Computed values

compound  space group  theory  remark  result
NbTiS4  P21/c  DFT-PBEsol  -  density of states within about 0.4 eV of the Fermi level 0.473 states/eV per atom; energy relative to the R-3m structure -196.5 meV/atom
TiZrPb2O6  Amm2  DFT (LDA)  doubtful: it includes the strain energy of another functional's geometry  energy of formation -2.67 eV per atom
SnSiO4  Cmmm  PET-OMat-S (machine-learned potential)  -  shear modulus (Hill average) 117.6 GPa; Young's modulus (Hill average) 298.9 GPa
9R-BaMnO3  R-3m  LDA+U  not the ground state  calculated band gap 1.20 eV